Computed values

With DFT (PBEsol), we obtain for Ag5Al4 (I4/mmm) a formation energy of -0.06 eV/atom.
With MACE-MPA-0 (machine-learned potential), we obtain for TaMg3Se4 (Cmmm) a formation energy of -0.80 eV/atom.
With DFT (PBEsol), we obtain for Al2ScGaN4 (I-4m2) a formation energy of -1.17 eV/atom.
With r2SCAN meta-GGA, we obtain for Zn5S2Se2Te (C2/m) a formation energy of -0.52 eV/atom.
With DFT-LDA, we obtain for Au4B (R-3m) (remark: doubtful: it includes the strain energy of another functional's geometry) a formation energy of 0.29 eV/atom.
With PET-OMat-S (machine-learned potential), we obtain for B2Al5As4Sb3 (R3m) a formation energy of -0.01 eV/atom.
With r2SCAN meta-GGA, we obtain for Zr5N4 (R-3m) a formation energy of -1.77 eV/atom.
With r2SCAN meta-GGA, we obtain for In3Pt (I4/mmm) a formation energy of -0.08 eV/atom.
With DFT (PBEsol), we obtain for Zr2SrBaO6 (R3m) a formation energy of -3.35 eV/atom.
With r2SCAN meta-GGA, we obtain for Sn6CuPd (R-3) a formation energy of 0.03 eV/atom.
Calculations on Sn4PdPt (P4/mmm) with PET-OMat-S (machine-learned potential) yield a formation energy of -0.41 eV/atom.
Calculations on In2AsSb (F-43m) with PET-OMat-S (machine-learned potential) yield a formation energy of -0.15 eV/atom.
With DFT (PBEsol), we obtain for BeCd3SeTe3 (Amm2) a formation energy of -0.39 eV/atom.
Calculations on TiNb2C2 (P4/mbm) with RPA@r2SCAN yield a formation energy of -0.43 eV/atom.
With DFT (PBEsol), we obtain for PdSi (Pm-3m) a formation energy of -0.36 eV/atom. When PdSi (Pnma) is measured, the formation enthalpy is -57.7 kJ/mol (298 K).
With RPA@r2SCAN, we obtain for CrTa2 (I4/mmm) a formation energy of 0.01 eV/atom.